the aqueous equilibrium [Pd(NH2OH)(H2O)3]²⁺ + NH2OH ⇌ [Pd(NH2OH)2(H2O)2]²⁺ + H2O, ligand, in any protonation state: hydroxylamine; r²SCAN-D4/SMD//B3LYP-D4 with 12 explicit outer waters (remark: the same calculation in ωB97M-V/SMD missed its lab check; the method's mean absolute error on like measurements is 1.9 log units; a structure keeps a stray imaginary mode); log₁₀ K_bind (25 °C) 11.0
clean Rh(111), C atom (bonded to 3 H and Si; C-Si 1.89 Å) of intact adsorbed SiMe4, θ = 1.01 nm⁻²; r²SCAN ΔSCF on r²SCAN+rVV10 geometries (remark: its lab check passed, but had no case like this); Fermi-referenced C 1s XPS binding energy calibrated to a single measured peak 283.30 eV
non-crystalline InGaZnO₄ formed by cooling at 3 kelvin per picosecond, Ga atom (bonded to 4 O; 3.19 Å from the defect) at interstitial H (charge +1; as a hydroxyl; nearest metals Ga at 2.3 Å, Ga at 2.6 Å, In at 2.8 Å, In at 3.1 Å and In at 3.1 Å); LAK on r²SCAN geometries (remark: such values missed their lab check; a learned potential made the glass); ⁷¹Ga C_Q -9.1 MHz
gas-phase reaction Ga(OH)2 → Ga(OH) + OH; ωB97M-V//PBE0-D3(BJ) (remark: not checked against measurements); bond dissociation energy at 298 K (as an enthalpy) 203.9 kJ/mol; G(products) − G(reactants) at 298 K and 1 bar 163 kJ/mol; G(products) − G(reactants) at 500 K and 1 bar 134 kJ/mol; G(products) − G(reactants) at 700 K and 1 bar 107 kJ/mol
As in place of one Si atom 3.5 Å below the Ni-terminated δ-Ni2Si(100) surface, axes b < a < c; r²SCAN+rVV10 on rescaled rev-vdW-DF2 geometries (remark: the same calculation in rev-vdW-DF2 missed its lab check on pure metals; the clean slab may be magnetic); E_form(As_Si) with respect to AsH₃(g) − 3/2 H₂(g) and solid Si 0.48 eV
2H-tungsten disulphide, pair made of a S vacancy and Cl substituting for S, 2H polytype, at the measured lattice, charge +1, atom: W with 4 S at 2.39 Å and 1 Cl at 2.43 Å, 2.4 Å from the defect; HSE06 ΔSCF on r²SCAN geometries (remark: such values missed their lab check, which had only other elements); W 4f XPS chemical shift relative to the defect-free host 0.66 eV
selenium grain-boundary diffusion along the CSL Σ5 (210)[001] symmetric tilt boundary in face-centred cubic silver; RPBE (remark: the same calculation in r2SCAN missed its lab check); energy of Se in the substitutional position above its ground-state configuration there 0.00 eV; interstitial or interstitialcy Se defect energy, with the most stable Se state there as zero 0.27 eV
freestanding (101)-oriented tetragonal HfO₂ (P42/nmc) thin film with a thickness of 6 cation layers, indexed on a 3.6 × 3.6 × 5.2 Å cell, bare, doped with 1 Al for Hf and 1 interstitial H per 45 Å² cell, dopants in the middle layers; LDA on r²SCAN+rVV10 geometries (remark: not checked against measurements; the doped film is only metastable); energy of solution of aluminum from corundum and H₂O, forming monoclinic HfO₂ 1.036 eV per Al; absolute difference in vacuum-level step between the doped and undoped films 0.05 eV
an isolated pair of neutral Al and K atoms, lowest electronic state found, head-on collision, by centre-of-mass energy; scalar-relativistic CCSD(T) (remark: not checked against measurements); closest-approach distance at 1000 eV 0.4238 Å; closest-approach distance at 3000 eV 0.2594 Å
amorphous In-Ga-Zn-O (In:Ga:Zn = 3:1:2), O atom (bonded to 1 Ga and 3 Zn; 2.75 Å from the defect) at interstitial H (charge +1; as a hydroxyl; nearest metals Zn at 2.3 Å, Ga at 2.4 Å, Zn at 2.7 Å, In at 2.8 Å and Ga at 2.9 Å); r2SCAN meta-GGA (remark: not checked against measurements; a learned potential made the glass; without the cell's charged background, about 0.2 eV higher per unit of positive charge; with the core hole its sign may differ); ΔEB(O 1s, initial state) with respect to the pristine-film O average -0.50 eV; O 1s binding energy shift without final-state effects, relative to the same atom in the absence of the defect 0.18 eV
an isolated pair of neutral I and Bi atoms, lowest electronic state found, head-on collision, by centre-of-mass energy; scalar-relativistic PBE0 (remark: not checked against measurements; lacks spin-orbit coupling, which matters here); closest-approach distance at 1 eV 2.194 Å; closest-approach distance at 3 eV 2.096 Å; closest-approach distance at 10 eV 1.899 Å; closest-approach distance at 30 eV 1.645 Å; closest-approach distance at 100 eV 1.332 Å
α-Al2O3 (R-3c), interstitial Al, charge +2, spin 1/2, about C3 symmetry, nucleus: O with 4 Al at 1.83 to 2.01 Å, 2.29 Å from the atom with the most spin, mean of 3 alike; r²SCAN on HSE06 geometries (remark: this charge is never the stable one); ¹⁷O quadrupole coupling constant -1.32 MHz; spin-up minus spin-down electron count in the atom's Voronoi cell 0.118 electrons
amorphous HfO₂ on single-layer WSe₂, Se atom (bonded to 3 W at 2.50 to 2.55 Å; 3.1 Å from the defect's centre; 1.7 Å into the monolayer WSe2 from the interface) at a Se vacancy (charge -1; spin moment 1 μB; 1.6 Å into the monolayer WSe2 from the interface) in a stack; PBEsol ΔSCF on HSE06+D3(BJ) geometries (remark: atoms' shifts narrowly missed their lab check; one small model of the interface; the mean of any spin-split line); ΔBE (Se 3d, same atom, with defect minus without) -0.31 eV
aqueous-phase rupture of the Si–O linkage in Si(OH)₂F-OSiH₃, a cluster mimicking SiO₂, by a pair of HF molecules, extra explicit H2O: 3, etchant: 1 mol/L, preassociated, mechanism: associative; LC-ωPBE-D3(BJ)/SMD//B3LYP-D4 (remark: this method missed its lab check; the change with temperature is unreliable); log10 of the per-bond transition state theory rate in s⁻¹ at 80 °C with 1 M preformed etchant complex 3.4
SiCl4 adsorbed on hydroxylated wurtzite ZnO(10-10), with 3.0 terminal OH, 3.0 bridging OH and 3.0 H2O per nm², coverage 0.75 per nm², intact; r²SCAN+rVV10 (remark: not checked against measurements; partly dissociated, with a bond stretched by over 18%; at best metastable, as a reacted form is lower in r2SCAN+rVV10; a bond of the surface opens); E_ads (negative for stable adsorption) -0.87 eV
bimolecular gas-phase exchange AlF₃ + SiH₂I₂ → AlF₂I + SiH₂FI; PW6B95-D3(BJ)//ωB97X-D3(BJ) (remark: not checked against measurements); activation enthalpy ΔH‡ at 298 K for the singlet pathway from isolated reactants -15.5 kJ/mol